dinickel silicide (Ni2Si) (Pnma, #62), Cu dissolved, rich limits set by the pure elements or spontaneous vacancies, ignoring other compounds by DFT (r2SCAN) (remark: this method missed its lab check) → Ni-rich equilibrium activation enthalpy of diffusion via V_Ni, with its most stable site as the zero of energy 3.24 eV, Si-rich equilibrium activation enthalpy of diffusion via V_Ni, with its most stable site as the zero of energy 1.50 eV
nickel monoaluminide (NiAl) (Pm-3m, #221), Cd dissolved, rich limits set by the pure elements or spontaneous vacancies, ignoring other compounds by optB86b-vdW on r²SCAN geometries (remark: the same calculation in r2SCAN missed its lab check; this route is in doubt) → Ni-rich equilibrium activation enthalpy of diffusion via V_Ni, with its most stable site as the zero of energy 5.71 eV, Ni-rich equilibrium activation enthalpy of diffusion via V_Al, with its most stable site as the zero of energy 2.52 eV, Al-rich equilibrium activation enthalpy of diffusion via V_Ni, with its most stable site as the zero of energy 2.52 eV, Al-rich equilibrium activation enthalpy of diffusion via V_Al, with its most stable site as the zero of energy 3.58 eV